Calculated properties

| crystal | space group | case | theory | remark | result | measured |
|---|---|---|---|---|---|---|
| GaIn3Se4 | Cm | - | HSE06@PBE | - | computed smallest direct gap 0.873 eV | - |
| GaInAs2 | P3m1 | (11-20) surface plane, 8.4 Å film | optB88-vdW | - | electron affinity (EA) 4.07 eV | - |
| Al4P2AsSb | R3m | (11-20) surface plane, 10.0 Å film | revPBE+D3(BJ) | - | electron affinity (EA) 4.49 eV | - |
| AuPdNi2 | Pmm2 | - | PBEsol | doubtful: the average over energy may be far from the value at the Fermi level itself, and can even change the other way | mean density of states in a window of roughly ±0.4 eV centred on EF 1.463 states/eV per atom; spin polarisation in the vicinity of the Fermi level -65.74 % | - |
| rock-salt rubidium hydride | - | (110) surface plane, 16.8 Å film | PBE | doubtful: it includes the strain energy of another functional's geometry | surface energy σ 0.25 J/m^2 | - |
| orthorhombic germanium monosulfide | - | atomically thin sheet, 1 layer | LDA | doubtful: it includes the strain energy of another functional's geometry | enthalpy of formation -0.24 eV/atom | - |
| BiSi2NbO8 | I-4m2 | (100) surface, 3.4 Å film | PBE0@PBE | - | electron affinity (EA) 4.04 eV | - |
| zinc-blende aluminum nitride | - | - | r2SCAN | - | modulus of rigidity (Hill average) 133.3 GPa; Young's modulus (Voigt–Reuss–Hill average) 330.6 GPa; stiffness matrix element C11 310.3 GPa; stiffness matrix element C12 163.4 GPa; stiffness matrix element C44 198.5 GPa; Hill-averaged Poisson ratio 0.240 | AlN (P63mc): shear modulus 127 GPa (ceramic, hot pressed, 1% porosity), Young's modulus 308 GPa (298 K), Poisson's ratio 0.25 (ceramic, 298 K) |